Computed values

| Compound | Theory | Remark | Formation energy relative to Ti(s), HBr(g), NH₃(g) and H₂(g) [eV] |
|---|---|---|---|
| Ti(HBr)(NH₂)Br₂/TiN(100) with mixed N/Ti termination | optB88-vdW//rev-vdW-DF2 | the same calculation in rev-vdW-DF2 missed its lab check | -6.31 |